YCuSe2 in P3m1 by r²SCAN (remark: without LO-TO splitting) => highest optical phonon frequency at Γ 221 cm^-1
Ba2AlBiO6 in Fm-3m by MACE-MPA-0 (machine-learned potential) (remark: without LO-TO splitting) => highest optical phonon frequency at Γ 589 cm^-1
ordered In0.25Al0.75P in P-4m2, at 1 GPa by GGA-PBEsol (remark: without LO-TO splitting) => highest optical phonon frequency at Γ 456 cm^-1
Zr3NiO in Cmcm, +1% biaxial strain in the (001) plane by GGA-PBEsol (remark: without LO-TO splitting) => highest optical phonon frequency at Γ 417 cm^-1
Ta2WSiC4 in P3m1, -0.8% biaxial strain in the (0001) plane by HSE (remark: without LO-TO splitting) => highest optical phonon frequency at Γ 760 cm^-1
TiNbCN in P4/mmm, on the lattice of ZrNbCN by GGA-PBEsol (remark: without LO-TO splitting) => highest optical phonon frequency at Γ 503 cm^-1
EuLaPt2Zn2 in P-3m1 by r²SCAN (remark: without LO-TO splitting) => highest optical phonon frequency at Γ 192 cm^-1
Ta3AlC2 MAX phase by PET-MAD-S 1.6 (machine-learned potential) (remark: without LO-TO splitting) => highest optical phonon frequency at Γ 648 cm^-1
Al2B3N5 in I-4m2, at 2 GPa by GGA-PBEsol (remark: without LO-TO splitting) => highest optical phonon frequency at Γ 1125 cm^-1
Hf2SnS4Se2 in P-3m1 by vdW-DF (remark: without LO-TO splitting) => highest optical phonon frequency at Γ 304 cm^-1
Ba5V4O15 in P-3m1, on the lattice of Ba5Nb4O15 by PET-MAD-S 1.6+D3(BJ) (machine-learned potential) (remark: without LO-TO splitting) => highest optical phonon frequency at Γ 868 cm^-1
Ba4P2IBr in P2/m by r2SCAN+D4 (remark: without LO-TO splitting) => highest optical phonon frequency at Γ 232 cm^-1
Sb4O2S2TeSe in Cm, +2% uniaxial strain along [010], other dimensions held by PET-OMat-S+D3(BJ) (machine-learned potential) (remark: without LO-TO splitting) => highest optical phonon frequency at Γ 558 cm^-1
Mg8SeSTe6 in Pm, +2% uniaxial strain along [010], other dimensions held by PET-MAD-S 1.6+D3(BJ) (machine-learned potential) (remark: without LO-TO splitting) => highest optical phonon frequency at Γ 318 cm^-1
CuInSi2O6 in R32 by HSE (remark: without LO-TO splitting) => highest optical phonon frequency at Γ 854 cm^-1
CaAgGaTe3 in Cm by GGA-PBEsol (remark: without LO-TO splitting) => highest optical phonon frequency at Γ 215 cm^-1